Calculated properties

Task: estimate the r2SCAN+rVV10 result for the etch step (*N)SiCl3 + HCl(g) → *NH + SiCl4(g) (HCl breaking the last Si-N back bond; once the site has reacted with 2 HCl) on β-Si3N4(0001) with 6.0 Cl and 6.0 NH per nm² (1.50 nm² cell) (remark: includes the strain of a crowded layer; charges from the smooth valence density).
Answer: Bader charge of the reacting Si atom at the transition state 2.90 e, Bader charge of the reacting N atom at the transition state -2.12 e, Bader charge of the reacting Cl atom at the transition state -0.55 e and Bader charge of the reacting H atom at the transition state 0.41 e

Q: What does r2SCAN+rVV10 give for the reaction O-Si(OMe)3* + H2O → O-Si(OH)(OMe)2* + MeOH (co-reactant's ligand exchange; following O-H* + Si(OMe)4 → O-Si(OMe)3* + MeOH; the grafted Si is bonded to one O of the surface) on amorphous SiO2 with 4.1 OH per nm² (1.45 nm² cell) (remark: one patch of a glass that a learned potential made)?
A: The Bader charge of the reacting Si atom at the transition state is 3.34 e.